PtSnHfSe6, antimony incorporated on the tin sublattice in a sheet, 1 in every 4 substituted by DFT-r2SCAN -> total magnetic moment per cell 1 μB, largest single-site spin moment (m_max) 0.109 μB
ordered Mg0.25Cd0.75Te in P-43m, no. 215, antimony incorporated on the tellurium sublattice, 1 in every 16 substituted by AM05 (remark: doubtful) -> total magnetic moment per cell 0.474 μB, largest single-site spin moment (m_max) 0.135 μB
NiPtCo4Fe4 in P4mm, no. 99, molybdenum incorporated on the iron sublattice (site 1 of 4), 1 in every 16 substituted by mBEEF (remark: doubtful) -> total magnetic moment per cell 78.34 μB
monoclinic TaLaO4, cadmium incorporated on the lanthanum sublattice, 1 in every 4 substituted by DFT-r2SCAN -> total magnetic moment per cell 1 μB, largest single-site spin moment (m_max) 0.526 μB
InCuBrI3 in P1, no. 1, tellurium incorporated on the iodine sublattice (site 3 of 3), 1 in every 15 substituted by r²SCAN+D4 -> total magnetic moment per cell 1 μB, largest single-site spin moment (m_max) 0.332 μB
TaFeMg2O6 in R3, no. 146, neutral tantalum vacancy, supercell of 40 atoms by PBEsol+U (remark: not the ground state) -> total magnetic moment per cell 15 μB, largest single-site spin moment (m_max) 4.245 μB
B5P2As2Sb in R3m, no. 160, neutral arsenic vacancy (site 2 of 2), supercell of 30 atoms by WC (remark: doubtful: the moment doesn't fit the electron count, so bands are partly filled on this k-mesh) -> total magnetic moment per cell 0.876 μB, largest single-site spin moment (m_max) 0.042 μB
W2NbVO10 in P4mm, no. 99, neutral oxygen vacancy (next to 1 Nb and 1 W), supercell of 28 atoms by DFT-r2SCAN -> total magnetic moment per cell 1.996 μB, largest single-site spin moment (m_max) 0.703 μB
chalcopyrite AgAlS2 in I-42d, Bi substituting for S, 1 in 16 by DFT (LDA) -> total magnetic moment per cell 1 μB, largest single-site spin moment (m_max) 0.567 μB
ZrY2CaO6 in R3, no. 146, barium incorporated on the yttrium sublattice (site 2 of 2), 1 in every 8 substituted by DFT-PBEsol -> total magnetic moment per cell 1 μB, largest single-site spin moment (m_max) 0.113 μB
FeMgLiO3 in C2, no. 5, manganese incorporated on the iron sublattice, 1 in every 8 substituted by DFT-PBEsol -> total magnetic moment per cell 1 μB, largest single-site spin moment (m_max) 3.761 μB
Zn3Co2Sr in P6/mmm, no. 191, neutral cobalt vacancy, supercell of 36 atoms by DFT-PBEsol -> total magnetic moment per cell 1.049 μB, largest single-site spin moment (m_max) 0.932 μB
Zn2Si2As3Sb in C2, Ge substituting for Sb, 1 in 4 by TASK (remark: doubtful) -> total magnetic moment per cell 0.336 μB, largest single-site spin moment (m_max) 0.095 μB
Pd2CeGe2 in I4/mmm, no. 139, indium incorporated on the germanium sublattice, 25% In substitution by DFT-r2SCAN -> total magnetic moment per cell 1.824 μB, largest single-site spin moment (m_max) 0.770 μB
AgCsBr2Cl in I4/mmm, no. 139, neutral bromine on the silver site (4-fold site), supercell of 30 atoms by MS-PBEl (remark: doubtful) -> total magnetic moment per cell 0.166 μB, largest single-site spin moment (m_max) 0.031 μB
titanite-type CaGe2O5 in C2/c, no. 15, gallium incorporated on the germanium sublattice (6-fold site), 1 in every 8 substituted by r²SCAN+rVV10 -> total magnetic moment per cell 1 μB, largest single-site spin moment (m_max) 0.287 μB